## Br4 Fe1 Pd1 (I-4)
r2SCAN+U+rVV10 shifted to the HSE06 gap results
static index of refraction (electronic only): 2.20
optical dielectric constant: 4.85
optical constant n at 589 nm: 2.46
long-wavelength refractive-index anisotropy: 0.400
birefringence Δn at 589 nm: 0.624
E_onset (direct absorption, α = 1/μm): 2.46 eV

## Fe4 Nb1 Pt1 (F-43m)
r²SCAN results
shear modulus μ: 99.4 GPa
Young's modulus E: 256 GPa
Poisson ratio (ν): 0.29
density: 10.8 g/cm³
bulk modulus (K): 201 GPa
universal anisotropy: 0.32

## In2 Pd1 Zr1 (Cmcm)
r²SCAN results
shortest Pd–In distance: 2.69 angstrom
shortest Zr–Pd distance: 2.88 angstrom

## CsCl-type LuAu
r²SCAN results
calculated bandgap energy: 0.00 eV
expt.: band gap = 0 eV (CsCl type, a metal, no gap)

## C12H10O2PbS2 (P2_1/c)
r2SCAN+rVV10 results
C46: 0.0 GPa

## Cu1 Pd5 Sc6 (Immm)
r²SCAN results
CIELAB lightness: 71
colour parameter a*: 11
CIE 1976 b* coordinate: 25
chroma (C*ab): 27

## In1 Pd1 Zr1 (P6_3/mmc)
r²SCAN results
C11: 226 GPa
C12: 105 GPa
C13: 78.9 GPa
C33: 176 GPa
C44: 29.4 GPa

## Co1 Sn1 Ti4 (P4/mcc)
r²SCAN results
Sn 5p orbital occupancy per atom: 3.2
barycentre of the filled part of the Sn 5p band referenced to the Fermi energy: -3.34 eV